First-principles data

crystal, space group, theory, V/N [A^3/atom]
RuNi2Si6, I4/mmm, SevenNet-l3i5 (machine-learned potential), 13.9